First-principles data

r2SCAN and r2SCAN+rVV10 run on Na2ZnSn2S6 (Fdd2) finished: static dielectric constant κ = 8.3
r2SCAN run on Ni₇PtSi₈ (P1̄) finished: rms vibrational amplitude of nickel along a single axis at T = 298 K = 0.068 Å, rms vibrational amplitude of platinum along a single axis at T = 298 K = 0.061 Å, rms vibrational amplitude of silicon along a single axis at T = 298 K = 0.070 Å
r2SCAN+rVV10 run on Tm(OH)₂Cl (Pnma), calculated at 300 K finished: median group velocity vg of the heat carriers in the direction of maximum thermal conductivity = 2.0 km/s, median relaxation time of heat-carrying phonons along the highest-κ direction = 6.9 ps
r2SCAN run on Sr₂ZrTiO₆ (I4/m) (remark: has imaginary modes; without LO-TO splitting) finished: highest-frequency Γ mode without LO–TO splitting = 819 1/cm